With DFT (r2SCAN), we obtain for a Ge dangling bond (backed by two O and one Ge) with added Cl near the interface of GeO2 on Ge(001) (model 2) (depth in a-GeO2 = 1.2 Å, relative to interface 1) (remark: one site in one model; shallow levels aren't counted; a lower structure may be missing) a charge state of lowest formation energy over the whole Ge band gap of 0.00 e.

With hybrid DFT (HSE06), we obtain for an O vacancy with added 2 F near the interface of Al2O3 on Ge(001) (0.4 Å into the amorphous Al2O3 from interface 1, the upper (001) face of Ge against Al2O3) (remark: one site in one model; shallow levels aren't counted) a charge state of lowest formation energy over the whole Ge band gap of 0.00 e.